crystal	symmetry	case	method	remark	result
C4H7I2NTe2	Cc	-	HSE06	doubtful: the k-points may have missed a band edge, or a crossing of bands	conduction-band effective mass 1.79 m_e
IrTi7	No. 139	-	SevenNet-l3i5 (machine-learned potential)	doubtful: it relaxed to a cell whose proportions differ from the given one's by over 8%	mean atomic volume 17 Å3/atom
MoAu5	P-62m	-	PBEsol+SOC	-	net magnetic moment μ 0.1 μB per atom
HfPd2In	No. 123	uniaxial strain ε = +0.75% along [100]	PBEsol	-	lowest optical phonon frequency at Γ (imaginary shown as negative) 87.27 1/cm
Li7TaO6	No. 146	+1.5% shear deformation between [11-20] and [1-100]	PBEsol	-	theoretical smallest direct gap 4.663 eV
Mg8TiSi3S16	No. 6	-	WC	doubtful: it includes the strain energy of another functional's geometry	formation energy per atom -1.3 eV per atom
ordered PbS0.5Se0.5	No. 99	-	r2SCAN+rVV10	-	harmonic mean of the directional hole effective masses 0.133 m_e
GdNi2P2	No. 139	uniaxial strain ε = -1.6% along [100]	PBEsol	-	unit-cell parameter c 9.382 Å; density ρ 8.160 g cm⁻³; average nearest-neighbour interatomic distance 2.379 Å; d_min(Ni–first shell) 2.239 Å; largest Ni–ligand distance in the first coordination shell 2.261 Å; average transverse strain 0.406 %
FeTi2Ga2	No. 127	-	PBEsol	-	mean atomic volume 15 Å3/atom
C5H4N2O3S2	No. 2	-	HISS	-	theoretical smallest direct gap 3.811 eV
W2MoSe4Te2	No. 156	+1.5% (0001) biaxial strain	rev-vdW-DF2	-	conduction-band effective mass 0.46 m_e
Sr2UCu2S5	No. 12	uniaxial strain ε = +2% along [001]	HISS	-	net magnetic moment μ 0.2 μB per atom
Co5Ni4	No. 139	+0.75% shear deformation between [001] and [110]	PBEsol+DMFT	-	highest long-lived on-site d-electron moment in the paramagnetic (PM) phase 0.949 μB; largest instantaneous d-shell moment m_inst 1.653 μB; effective mass enhancement 2.415
Ag4PbBi	No. 216	-	LDA	-	near-Fermi-level density of states (DOS, window half-width ≈ 0.2 eV) 0.382 states/eV per atom
W4IrPt3	No. 42	uniaxial strain ε = +0.8% along [010]	r2SCAN	-	unit-cell parameter a 5.488 Å; lattice parameter b 9.033 Å; unit-cell parameter c 9.850 Å; density ρ 20.58 g cm⁻³; average nearest-neighbour interatomic distance 2.743 Å; d_min(W–first shell) 2.740 Å
Cs2TiClBr5	No. 107	-	r2SCAN	-	mean atomic volume 34 Å3/atom
BaSrLaBiO6	No. 8	-	evGW0@r2SCAN	-	theoretical band gap 4.1 eV
IrPb	No. 63	-	LDA	-	near-Fermi-level density of states (DOS, window half-width ≈ 0.4 eV) 0.567 states/eV per atom
VFeGaC	No. 164	-	HSE06	-	near-Fermi-level density of states (DOS, window half-width ≈ 0.2 eV) 0.297 states/eV per atom; DOS spin polarization near EF 15.42 %; largest atomic spin magnetic moment 2.224 μB
BaSrSnS4	No. 11	-	HSE06	-	average nearest-neighbor distance at the 4-coordinate Sn site 2.374 Å
ordered Mg0.25Hg0.5Zn0.25Te	No. 25	uniaxial strain ε = -1% along [001]	r2SCAN	-	harmonic mean of the directional hole effective masses 0.161 m_e; energy difference ΔE with respect to the unstrained lattice 0.242 meV per atom; uniaxial stress σ (positive in tension) -0.254 GPa
Nb4PbC2	No. 166	-	PET-MAD-S 1.6 (machine-learned potential)	-	lowest optical phonon frequency at Γ (imaginary shown as negative) 50.70 1/cm
rock-salt CoO	Fm-3m	-	PBEsol+DMFT	not the ground state	highest long-lived on-site d-electron moment in the paramagnetic (PM) phase 2.859 μB; largest instantaneous d-shell moment m_inst 2.883 μB
germanium selenide	No. 216	-	HSE06	doubtful: it includes the strain energy of another functional's geometry	energy relative to the Pmma phase 346.9 meV per atom